DFT results

compound & symmetry & functional & calculated absorption threshold measured from the band-gap energy [eV] & lowest photon energy with direct absorption coefficient α$_{dir}$ ≥ 10 μm⁻¹ [eV] & α$_{direct}$ at λ = 589 nm [per μm] & ideal solar cell efficiency for a 0.5 μm thick absorber with direct absorption only [%] \\
\hline
Sc$_{2}$TiVO$_{6}$ & R3 & r2SCAN+U shifted to the HSE06 gap & 0.07 & 2.05 & 21 & 17.2 \\
CaIn$_{2}$S$_{4}$ & Cmcm & r2SCAN shifted to the HSE06 gap & 0.40 & 3.02 & 1.1 & 16.8 \\